First-principles data

r²SCAN run on N on O's site in amorphous In-Ga-Zn oxide (In:Ga:Zn = 4:2:3), at an O site originally bonded to Ga at 1.88 Å, Zn at 2.05 Å, Zn at 2.06 Å, In at 2.41 Å, Fermi level at the conduction band minimum, against ½N2 and ½O2 (remark: a learned potential made the glass; not checked against measurements, and a related check on crystals missed; a single hole may be bound too weakly; one site in one model) finished: formation energy in charge state 0 = 4.55 eV
ωB97M(2)//PBE0-D3(BJ) run on gas-phase reaction TaMe5 + H2S → TaMe4(SH) + CH4 (remark: not checked against measurements; the barrier from the reactants' complex may be much higher) finished: enthalpy of activation at 298 K (one step, relative to separated reactants) = 21.2 kJ/mol